Computed values

aluminium nitride, yttrium–magnesium defect pair (Y_Al–Mg_Al), in its lowest form at each charge
functional: HSEsol
remark: not checked against measurements
(-/0) acceptor level above the valence band: 0.93 eV
dε(0/-1)/dP, referenced to the VBM: 6 meV/GPa
d(E_C − E_T)/dp, 0/-1 level: 37 meV/GPa

gaseous SiH2(SMe), name: dihydrido(methanethiolato)silicon
functional: binary-encounter-Bethe (BEB) theory on G0W0 levels//ωB97X-D3(BJ)
remark: not checked against measurements
σ_ion (total, electron impact, 70 eV): 11.6 Å²
σ_ion (total, electron impact, 100 eV): 10.8 Å²
σ_ion (total, electron impact, 200 eV): 8.06 Å²
σ_ion (total, electron impact, 500 eV): 4.49 Å²
σ_ion (total, electron impact, 1000 eV): 2.66 Å²

fluorinated cubic bixbyite Y2O3(111) (bridging F: 3.1 nm⁻²), etch step *YF2 + *O + HF(g) + HF(g) → *YF2-F + *O-H + HF(g) (HF splitting its H-F bond over YF2 and O, with a second HF as the proton's relay), 1.94 nm² cell
functional: HSE06-D3(BJ)//r²SCAN+rVV10
remark: not checked against measurements
E(separated products) − E(separated reactants): -1.59 eV
reaction energy from separated reactants to separated products at the most favorable site found: -1.59 eV

reaction N2H4* → 2 NH2* on Ru(10-15) precovered with 1.2 dmbd per nm², 1.69 nm² cell, dmbd: 2,3-dimethylbutadiene
functional: harmonic transition-state theory on RPBE//rev-vdW-DF2
log10 k_fwd (s⁻¹) at 200 °C: 9.7
log10 k_fwd (s⁻¹) at 300 °C: 10.4
log10 k_fwd (s⁻¹) at 400 °C: 10.9
300 °C reverse rate constant per site at unit coverages, log10(k/s⁻¹): -13.7

wurtzite ZnO with Ca on 25% of the cation sites, (0001) film at +2% biaxial strain, one quasi-random Zn36Ca12O48 cell
functional: r²SCAN+rVV10
remark: the same calculation in HSE06 missed its lab check
calculated VBM–CBM gap (counting any defect levels): 1.86 eV

elemental silicon, boron in an interstitial position (B_i), charge -1, no free-carrier scattering
functional: r²SCAN + T-matrix and Boltzmann transport
remark: this method missed its lab check on dopants that give free carriers; rough, as its electronic state depends on the k-points
defect concentration at which κ_latt(300 K) is 10% below its defect-free value: 4.8e+18 per cm³
defect concentration at which κ_latt(300 K) is 50% below its defect-free value: 7.4e+19 per cm³

ZrSi2 (Cmcm), free-standing 0.73 nm thick (001) film, 4 atomic layers, 300 K, current along [100]
functional: PBEsol on rescaled r²SCAN geometries
remark: not checked against measurements
ballistic Landauer conductance per unit width at μ − E_F = -0.2 eV: 4.87 G₀/nm
ballistic Landauer conductance per unit width at μ − E_F = -0.1 eV: 4.49 G₀/nm
ballistic Landauer conductance per unit width at μ − E_F = +0.1 eV: 3.77 G₀/nm
ballistic Landauer conductance per unit width at μ − E_F = +0.2 eV: 3.81 G₀/nm

C (Fd-3m), Nb on C's site, charge 0, spin 1/2, about D2d symmetry, nucleus: C with 4 C at 1.52 to 1.55 Å, 3.95 Å from the atom with the most spin, mean of 8 alike
functional: r²SCAN on HSE06 geometries
Voronoi spin population of the atom: 0.003 electrons

stibnite Sb2S3 (Pnma), C on S's site, on the 4c site with 3 Sb neighbours at a mean 2.72 Å
functional: HSE06 hybrid DFT
remark: an unsure finite-size correction
(2+/6+) transition level above the valence band: 0.68 eV
(2+/6+) transition level below the conduction band: 1.16 eV

S vacancy in the near-interface region of amorphous SiO2 on a single MoS2 layer, 1.5 Å into the monolayer MoS2 from interface 1, at a site bonded to 3 Mo
functional: TASK
remark: one site in one model; one charge is only metastable; the same calculation in HSE06 missed its lab check
defect level (+1/0) above the valence band edge of monolayer MoS2: -0.15 eV

europium-doped ZrO2, monoclinic P21/c polymorph, 12.5% cation-site substitution, 3.12% of O sites vacant as compensation, stress-free, one quasi-random Zr28Eu4O62 cell
functional: HSE06 on r²SCAN+rVV10 geometries
remark: not checked against measurements; a more distorted form of the stress-free polar phase is lower
energy relative to the polar orthorhombic Pca2_1 phase: -46.7 meV per formula unit

AlP (F-43m) with Mg on 3.12% of the Al sites (7.6×10²⁰ cm⁻³), periodic array of neutral dopants, at the undoped r2SCAN lattice, no spin-orbit coupling
functional: r2SCAN meta-GGA
remark: the same calculation in HSE06 missed its lab check
calculated dopant-induced band-gap change ΔE_g between host-derived band edges: -0.034 eV

process SiH(CH3)2(OSiH3) + HF → SiHF(CH3)2 + SiH3(OH) in the aqueous phase, undissociated molecules at 1 mol/L in pure water, no explicit solvent
functional: LC-ωPBE-D3(BJ)/SMD//B3LYP-D4
remark: checked against only a few measurements; the continuum hydrates HF too weakly
change in Gibbs energy on reaction at 25 °C: -30.5 kJ/mol

missing Si atom near the SiO2/4H-SiC(1-100) interface, 1.1 Å into the 4H-SiC from interface 2, at a site bonded to 3 C + 1 O
functional: HSE06 hybrid DFT
remark: one site in one model; the defect moves or rebonds away from this site; includes a wider rearrangement of the stack; its rebonding leaves an atom further out short of a bond; a broken-symmetry spin state; this method missed its lab check; includes rebonding
ΔQ (0/-2): 15.6 amu^½ Å

bare Ir(111) substrate, ordered monolayer of the thiol C11H24OS (R-SH → RS* + ½ H2, R = 11-hydroxyundecyl), 4.49 molecules per nm², 2 per cell
functional: rev-vdW-DF2
remark: this kind of calculation missed its lab check; such tilts were far too large
mean θ_tilt (tail axis to surface normal): 39 °

atomic O on the Ni-terminated δ-Ni2Si(100) surface, axes b < a < c, 1.9 O atoms/nm², most stable site
functional: rev-vdW-DF2
perpendicular height of oxygen measured from the outermost atoms of the clean surface: 0.88 Å
distance between O and the closest Si atom: 1.64 Å
distance between O and the closest Ni atom: 1.86 Å
atoms-in-molecules (AIM) charge of oxygen: -1.26 e

amorphous Ga2O3, O atom (bonded to 3 Ga; 2.37 Å from the defect) at an O vacancy holding two H (charge 0; as two H on metals; the missing O was bonded to 3 Ga; nearest metals Ga at 1.6 Å, Ga at 2.0 Å, Ga at 2.1 Å, Ga at 3.0 Å and Ga at 3.6 Å)
functional: HSE06 on r²SCAN geometries
remark: such values missed their lab check; a learned potential made the glass
C_Q(¹⁷O): 5.50 MHz

layered hexagonal (held flat) AlN with Mg on 25% of the cation sites and V on 12.5% of the cation sites, stress-free, one quasi-random Al30Mg12V6N48 cell
functional: r²SCAN+rVV10
remark: not checked against measurements
a: 3.359 Å
lattice constant c: 4.178 Å

scission of surface-bound Al(CH3)2 into surface-bound Al(CH3) and CH3 on Co(0001)
functional: optB88-vdW//rev-vdW-DF2
remark: the same calculation in rev-vdW-DF2 missed its lab check
energy barrier for the surface reaction from the adsorbed initial state: 0.06 eV

product complex of the gas-phase silylation Mo(CH2CHCH2)Cp(CO)2 + SiHCl3 → Mo(SiCl3)Cp(CO)2 + CH3CHCH2, singlet
functional: r²SCAN-D4//ωB97X-D3(BJ)
remark: not checked against measurements
enthalpy at 298 K with respect to the infinitely separated reactants: -47.1 kJ/mol

α-quartz silicon(IV) oxide (#154), fluorine–carbon defect pair (F_O–C_Si), net spin 1 μB at charge 0 and 0 μB at charge -1, in a metastable form at charge -1
functional: HISS
remark: it has rearranged away from the named sites; such barriers missed their lab check, and real ones can be far lower
classical electron capture barrier at charge 0 from the configuration coordinate diagram: 0.02 eV
electron capture barrier from Marcus theory (initial charge state 0): 0.02 eV

the reaction Mo((CH3)3CN)2(N(CH3)2)2* → Mo((CH3)3CN)(N(CH3)2)2* + (CH3)3CN* on Mo(110) precovered with 24.0 B per nm², 1.75 nm² cell
functional: r²SCAN+rVV10//rev-vdW-DF2
remark: the same calculation in rev-vdW-DF2 missed its lab check on clean surfaces' barriers; the saddle has no imaginary mode on a rigid slab; the surface itself rearranges; the search may have missed a lower arrangement of the layer; DFT didn't follow the whole path
energy barrier for the surface reaction from the adsorbed initial state: 1.36 eV

α-aluminum(III) oxide, magnesium–carbon defect pair (Mg_Al–C_Al), charge +1, spin 1/2, about C1 symmetry, nucleus: C with 3 O at 1.29 to 1.30 Å, part of the defect, 2.85 Å from the atom with the most spin
functional: HSE06 hybrid DFT
A_iso(¹³C): -0.06 MHz
¹³C anisotropic hyperfine parameter b (A∥ = a + 2b): 0.83 MHz
Voronoi spin population of the atom: 0.000 electrons

rutile cell of 16 TiO2 formula units with substitution of 1 Sb for Ti and 1 N for O, lowest arrangement found, stress-free, space group Fmm2
functional: r²SCAN+rVV10
remark: not checked against measurements
mean distance between titanium and its coordinating neighbours: 1.957 Å
shortest Ti–ligand distance: 1.887 Å
effective number of neighbours coordinating titanium: 5.9
maximum atomic displacement of Ti relative to its ideal position: 0.11 Å
mean distance between antimony and its coordinating neighbours: 1.988 Å
shortest Sb–ligand distance: 1.973 Å